PBEsol run on Pca2₁ HfO2 with 18.8% Ce on the cation sites, σ = 0, single SQS configuration, Hf26Ce6O64 finished: mean static permittivity (at fixed strain) = 26.8, static permittivity along the long axis a (at fixed strain) = 23.2, static permittivity along b (at fixed strain) = 28.0, static permittivity along the polar axis c (at fixed strain) = 29.2
r2SCAN run on Al-V co-doped m-ZrO2 (P21/c), 6.25 cat% Al and 6.25 cat% V, σ = 0, single SQS configuration, Zr28Al2V2O64 finished: mean static permittivity (at fixed strain) = 21.9, lowest principal static permittivity (at fixed strain) = 16.9, middle principal static permittivity (at fixed strain) = 23.7, highest principal static permittivity (at fixed strain) = 25.1
LDA run on m-phase HfO2 (P21/c) with a titanium content of 6.25% of all cations, Hf30Ti2O64 SQS supercell, one configuration, matched to the polar phase's (001) plane at -2% biaxial strain, own lowest-energy orientation (remark: not checked against measurements) finished: mean static permittivity (at fixed strain) = 17.7, static permittivity normal to the film (at fixed strain, with its long axis along the film's normal and its twofold axis in the film's plane) = 14.8, mean optical permittivity = 5.17, lowest principal static permittivity (at fixed strain) = 14.4, middle principal static permittivity (at fixed strain) = 18.7, highest principal static permittivity (at fixed strain) = 19.9
LDA run on perovskite CaTiO3 with 4 Ti replaced by Zr in a supercell of 8 formula units, monodomain at 0 K and constant strain, one unstressed quasi-random configuration, SG P1, pseudocubic lattice parameters a ≤ b ≤ c (remark: the same calculation in r2SCAN+rVV10 missed its lab check; the cell is polar, so this may be a frozen ferroelectric's response; r2SCAN+rVV10 overestimates undoped CaTiO3's permittivity) finished: mean static permittivity = 53.8, static permittivity along a = 70.6, static permittivity along b = 49.6, static permittivity along c = 41.1
LDA run on perovskite (SrTiO3)_4 containing 1 Sr-site La and 1 Ti-site Al, most stable configuration considered, (110) epilayer with +2% biaxial strain, P1 symmetry, pseudocubic axes ordered so that a ≤ b, one domain, fixed cell, 0 K (remark: the same calculation in r2SCAN+rVV10 missed its lab check; functionals disagree on how polar it is; for one orientation of the dopants; the cell is polar, so this may be a frozen ferroelectric's response; omits the quantum motion that keeps real SrTiO3 non-polar) finished: mean static permittivity = 142, static permittivity normal to the film = 116, static permittivity along a = 128, static permittivity along b = 207, static permittivity along c = 90.1
r²SCAN+rVV10 with PBEsol's Born charges and ε∞ run on rutile TiO2 with 4 Ti replaced by Al and 2 oxygen vacancies in a supercell of 16 formula units, lowest arrangement found, stress-free, space group C2/m, the ideal rutile cell's axes a ≤ b, single domain at 0 K and fixed strain (remark: this method missed its lab check; undoped rutile TiO2 comes out much too soft) finished: mean static permittivity = 29.2, static permittivity along a = 21.6, static permittivity along b = 20.4, static permittivity along c = 45.7
r²SCAN+rVV10 run on Hf0.5Zr0.5O2 with the tetragonal P42/nmc structure, Hf16Zr16O64 SQS supercell, one configuration, matched to the polar phase's (001) plane at -1% biaxial strain, own lowest-energy orientation (remark: this method missed its lab check) finished: mean static permittivity (at fixed strain) = 50.9, static permittivity normal to the film (at fixed strain, with its fourfold axis in the film's plane) = 72.1, lowest principal static permittivity (at fixed strain) = 17.5, middle principal static permittivity (at fixed strain) = 63.0, highest principal static permittivity (at fixed strain) = 72.2
r2SCAN run on tetragonal (P42/nmc) Hf0.5Zr0.5O2 doped with 6.25 at.% Ce (cation basis), Hf15Zr15Ce2O64 SQS supercell, one configuration, matched to the polar phase's (001) plane at -1% biaxial strain, own lowest-energy orientation (remark: the same calculation in r2SCAN+rVV10 missed its lab check) finished: mean static permittivity (at fixed strain) = 60.7, static permittivity normal to the film (at fixed strain, with its fourfold axis in the film's plane) = 86.4, lowest principal static permittivity (at fixed strain) = 18.9, middle principal static permittivity (at fixed strain) = 75.3, highest principal static permittivity (at fixed strain) = 88.1
PBEsol run on tetragonal (P42/nmc) Hf0.5Zr0.5O2 with La on 12.5% of the cation sites and compensating vacancies on 3.12% of the O sites, clamped to the polar phase's (001) plane at +2% biaxial strain, in its own lowest orientation, one quasi-random Hf14Zr14La4O62 cell (remark: the same calculation in r2SCAN+rVV10 missed its lab check; the tetragonal cell is distorted, and is tetragonal only on average) finished: mean static permittivity (at fixed strain) = 39.4, static permittivity normal to the film (at fixed strain, with its fourfold axis in the film's plane) = 43.3, lowest principal static permittivity (at fixed strain) = 33.1, middle principal static permittivity (at fixed strain) = 36.5, highest principal static permittivity (at fixed strain) = 48.7
r2SCAN run on Y-Ta co-doped m-HfO2 (P21/c), 6.25 cat% Y and 6.25 cat% Ta, Hf28Y2Ta2O64 SQS supercell, one configuration, matched to the polar phase's (001) plane at 0% biaxial strain, own lowest-energy orientation (remark: not checked against measurements) finished: mean static permittivity (at fixed strain) = 18.3, static permittivity normal to the film (at fixed strain, with its long axis along the film's normal and its twofold axis in the film's plane) = 15.3, mean optical permittivity = 4.60, lowest principal static permittivity (at fixed strain) = 14.9, middle principal static permittivity (at fixed strain) = 19.8, highest principal static permittivity (at fixed strain) = 20.2
r2SCAN run on Y-doped monoclinic HfO2 (P21/c) with Y on 6.25% of cation sites and charge-compensating vacancies on 1.56% of O sites, Hf30Y2O63 SQS supercell, one configuration, matched to the polar phase's (001) plane at +2% biaxial strain, own lowest-energy orientation (remark: not checked against measurements) finished: mean static permittivity (at fixed strain) = 17.5, static permittivity normal to the film (at fixed strain, with its long axis in the film's plane and its twofold axis in the film's plane) = 19.7, mean optical permittivity = 4.47, lowest principal static permittivity (at fixed strain) = 14.9, middle principal static permittivity (at fixed strain) = 17.9, highest principal static permittivity (at fixed strain) = 19.8
r²SCAN+rVV10 with PBEsol's Born charges and ε∞ run on Ruddlesden-Popper Sr2TiO4 with 2 Ba for Sr in 4 formula units, lowest arrangement found, stress-free, space group Pmma, the ideal Ruddlesden-Popper cell's axes a ≤ b, single domain at 0 K and fixed strain (remark: this method missed its lab check) finished: mean static permittivity = 78.0, static permittivity along a = 107, static permittivity along b = 107, static permittivity along c = 20.4
LDA run on monoclinic (P21/c) ZrO2 with Se on 1.56% of the anion sites, Zr32O63Se supercell, zero stress finished: mean static permittivity (at fixed strain) = 20.5, lowest principal static permittivity (at fixed strain) = 16.6, middle principal static permittivity (at fixed strain) = 21.2, highest principal static permittivity (at fixed strain) = 23.6
r2SCAN run on P42/nmc-phase HfO2 whose cation sites are 6.25% B and whose O sites are 1.56% vacant, the vacancies compensating the dopant, σ = 0, single SQS configuration, Hf30B2O63 (remark: the same calculation in r2SCAN+rVV10 missed its lab check; the tetragonal cell is distorted, and is tetragonal only on average) finished: mean static permittivity (at fixed strain) = 27.6, lowest principal static permittivity (at fixed strain) = 20.1, middle principal static permittivity (at fixed strain) = 28.9, highest principal static permittivity (at fixed strain) = 33.9
HSE06 run on ZrO2 in the monoclinic P21/c phase with cation-site fractions of 6.25% La and 3.12% Ce and a compensating O-site vacancy fraction of 1.56%, σ = 0, single SQS configuration, Zr29La2CeO63 finished: mean static permittivity (at fixed strain) = 21.2, lowest principal static permittivity (at fixed strain) = 18.1, middle principal static permittivity (at fixed strain) = 21.9, highest principal static permittivity (at fixed strain) = 23.6
LDA run on a (001) superlattice of rutile TiO2 and ZrO2, 2 and 2 cation planes in turn, stress-free, space group I-4, the ideal rutile cell's axes a ≤ b, single domain at 0 K and fixed strain (remark: the same calculation in r2SCAN+rVV10 missed its lab check; undoped rutile TiO2 comes out much too soft) finished: mean static permittivity = 85.2, static permittivity normal to the layers = 58.9, static permittivity along a = 98.4, static permittivity along b = 98.4, static permittivity along c = 58.9